Computed values

| Crystal | Space group | Method | Result |
|---|---|---|---|
| RbMgCo2Br8 | P-1 | DFT-HSE06 | magnitude of the largest Co magnetic moment within atomic spheres 2.67 μB; magnitude of the largest Br magnetic moment within atomic spheres 0.25 μB |
| TlVF2 | #166 | DFT-HSE06 | magnitude of the largest V magnetic moment within atomic spheres 2.29 μB |
| KMgUCl6 | #163 | DFT-HSE06 | magnitude of the largest U magnetic moment within atomic spheres 2.72 μB |
| HgMn3O7 | #148 | DFT-HSE06 | magnitude of the largest Mn magnetic moment within atomic spheres 2.61 μB |
| Na2CdRh2O6 | #12 | DFT-HSE06 | magnitude of the largest Rh magnetic moment within atomic spheres 0.58 μB |
| Rb2Pa(BO3)2 | #166 | DFT-HSE06 | magnitude of the largest Pa magnetic moment within atomic spheres 0.80 μB |
| Na2LaIrO6 | #14 | DFT-HSE06 | magnitude of the largest Ir magnetic moment within atomic spheres 0.82 μB; magnitude of the largest O magnetic moment within atomic spheres 0.20 μB |
| RbLiHgF6 | #149 | DFT-HSE06 | magnitude of the largest Hg magnetic moment within atomic spheres 0.59 μB; magnitude of the largest F magnetic moment within atomic spheres 0.24 μB |
| Sr3YCr2O8 | #1 | DFT-HSE06 | magnitude of the largest Cr magnetic moment within atomic spheres 2.35 μB |
| CeCuBr6 | #12 | DFT-HSE06 | magnitude of the largest Cu magnetic moment within atomic spheres 0.56 μB |
| K2MnNb6Cl18 | #148 | DFT-HSE06 | magnitude of the largest Mn magnetic moment within atomic spheres 4.55 μB |
| Sr2FeF7 | #14 | DFT-HSE06 | magnitude of the largest Fe magnetic moment within atomic spheres 4.14 μB |
| CsTlNbBr6 | #15 | DFT-HSE06 | magnitude of the largest Nb magnetic moment within atomic spheres 0.70 μB |
| La3Ti4O12 | #62 | DFT-HSE06 | magnitude of the largest Ti magnetic moment within atomic spheres 0.27 μB |
| CaMnO2 | #166 | DFT-HSE06 | magnitude of the largest Mn magnetic moment within atomic spheres 4.32 μB |
| Tl2CuMnCl6 | #87 | DFT-HSE06 | magnitude of the largest Mn magnetic moment within atomic spheres 4.38 μB; magnitude of the largest Cu magnetic moment within atomic spheres 0.60 μB |